DFT results

We ran HSE06 on $\mathrm{Er_{Sc}}$ in cubic Sc$_2$O$_3$ (Wyckoff position 24d, coordinated by 6 O at an average distance of 2.12 Å) (remark: a further charge may be stable) and found that its only stable charge state q is 0.00 e.